## Mo thermal ALD on Mo(110) with MoO2Br2 as the precursor and (CH3)3CNH2 as the co-reactant, doses: 10 Pa for 2 s then 100 Pa for 10 s, with 5 s purges
a mean-field microkinetic model on rev-vdW-DF2 (worse than guessing on published processes) results
remark: this model missed its lab check; saturation is unsure, as dense layers rebuild the surface; no growth of Mo, with solid MoO2 favoured; that may be false, as this functional puts deposition too far uphill
net Mo growth per cycle at 300 °C: 0.00 atoms/nm²
net Mo growth per cycle at 400 °C: 0.00 atoms/nm²